DFT results

At the r²SCAN+rVV10 level, GaMg2LiTe4 (No. 31) shows a net magnetic moment of 0.00 μB/atom.